When ThRh₂B₂C(100) (#139) (3.8-Å-thick slab) is calculated with MS-B86bl (remark: doubtful), the DOS near EF (about ±0.2 eV) is 0.401 states/eV per atom. When the (100) surface of ZrMoGe (Pnma) (14.0 Å film) is calculated with SCAN+rVV10, the DOS near EF (about ±0.2 eV) is 0.545 states/eV per atom. When the (010) surface of ZrSb (Cmcm) (15.6 Å film) is calculated with r2SCAN+SOC, the DOS near EF (about ±0.2 eV) is 0.653 states/eV per atom. We ran EV93 on VMn₂Zn(110) (#123) (4.1-Å-thick slab) (remark: doubtful) and found that its DOS near EF (about ±0.2 eV) is 0.997 states/eV per atom, its spin polarization near the Fermi level is -33.47 % and its largest single-site spin moment (m_max) is 2.755 μB.